Simulation summary

α-Al<sub>2</sub>O<sub>3</sub> (R-3c), Ge substituting for Al adjacent to Mg substituting for Al (GeAl–MgAl), charge -1, spin 1/2, about C3 symmetry, nucleus: O with 3 Al at 1.82 to 1.94 Å and 1 Ge at 2.04 Å, 2.04 Å from the atom with the most spin, mean of 3 alike / HSE06 (remark: this charge is never the stable one) / ¹⁷O Fermi contact term: -134 MHz / A<sub>dip</sub>(¹⁷O) (A∥ = A<sub>iso</sub> + 2A_dip): -19.5 MHz / ¹⁷O quadrupole coupling constant: 2.43 MHz / η<sub>EFG</sub>: 0.48 / ∫(ρ↑ − ρ↓) dV over the atom's Voronoi cell: 0.120 electrons / s-projected spin magnetization within the atom's PAW sphere: 0.015 electrons